crystal & case & theory & remark & C 1s binding energy (referenced to the vacuum level of the adsorbate-free surface, calibrated to one measured line) [eV] \\
\hline
amorphous SiO2 with a surface OH density of 4.1 nm⁻² & C atom (in C4H8O; bonded to 2 H and 2 C; C-C 1.51 to 1.52 Å) of reacted butanal (inserted into a surface Si-O bond), adsorbed at an areal density of 0.69/nm² & r2SCAN ΔSCF on r2SCAN+rVV10 geometries & its lab check passed, but had no case like this; one small patch, and a learned potential made the glass; the surface is metastable, as it has a lower form; other products may be lower & 290.48 \\